Computed values

When the gas-phase ion-pair formation e⁻ + Si(NMe2) → Si⁻ + NMe2⁺ (rearranged) + e⁻ is calculated with B2GP-PLYP-D3(BJ)//ωB97X-D3(BJ) (remark: not checked against measurements), the thermochemical threshold Eth(0 K) is 8.42 eV.